DFT results

Bi$_{2}$CdSe$_{3}$Cl$_{2}$ (C2/m, #12) | r²SCAN | enthalpy of formation: -0.7 eV atom⁻¹